{"formula": "P6/mmm HfB2(0001) on R-3 CaSnO3(01-12), fit 2", "xc": "r²SCAN+rVV10 with HSE06 band edges", "remark": "this method failed a lab check: a barrier's change between two metals on one substrate", "electron barrier [eV]": 0.921, "hole barrier [eV]": 3.88}
{"formula": "hexagonal Ta2GaC(0001) contact on c-BN(110)", "xc": "r²SCAN+rVV10 with HSE06 band edges", "remark": "this method failed a lab check: a barrier's change between two metals on one substrate", "electron barrier [eV]": 3.20, "hole barrier [eV]": 2.59}